Calculated properties

Task: estimate the a mean-field microkinetic model on rev-vdW-DF2 (worse than guessing on published processes) result for thermal ALD of Rh on Rh(111) from Rh(hfac)(CO)2, then H2O2 (doses: 10 Pa for 2 s then 100 Pa for 10 s, with 5 s purges, hfac: hexafluoroacetylacetonate) (remark: this model missed its lab check; depends on steps whose barriers are unknown; the model has no sink for the precursor's carbon, so any that stays limits growth; self-limited growth).
Answer: net Rh growth per cycle (300 °C) 3.5 atoms/nm² and net Rh growth per cycle (400 °C) 5.1 atoms/nm²